PBEsol ΔSCF on r²SCAN+rVV10 geometries run on bare Cu2O(111) surface, surface Cu atom (bonded to O, and to S of the adsorbate; 0.6 Å below the adsorbate-free surface's top heavy atom) beside intact adsorbed EtSH, areal coverage of 0.81 per square nanometer (remark: its lab check passed, but had no case like this; another termination may be more stable; the surface is metastable, as it has a lower form; its calibration, in a metal, may not carry over; less sure for a transition metal in a compound) finished: Cu 2p3/2 core-level binding energy (CLBE, from the surface's pre-adsorption vacuum level, aligned to one measured peak) = 938.18 eV
r²SCAN ΔSCF on r²SCAN+rVV10 geometries run on clean Cu(110), surface Cu atom (bonded to 7 Cu, and to C of the adsorbate; 0.1 Å above the adsorbate-free surface's top heavy atom; Cu-Cu 2.48 to 2.53 Å, Cu-adsorbate C 1.82 Å) beside the adsorbed product of the step CoCp(CO)2 → Co(C5H5)(CO)* + CO*, areal coverage of 0.93 per square nanometer (remark: its lab check passed, but had no case like this; the product may have lower forms) finished: Cu 2p3/2 binding energy (referenced to the Fermi level, calibrated to one measured line) = 933.35 eV, E_B(Cu 2p3/2) − E_B(substrate Cu 2p3/2) = 0.54 eV, initial-state term of ΔE_B(Cu 2p3/2) relative to the substrate line = 0.78 eV, final-state (screening) contribution to the Cu 2p3/2 binding energy shift from the substrate line = -0.24 eV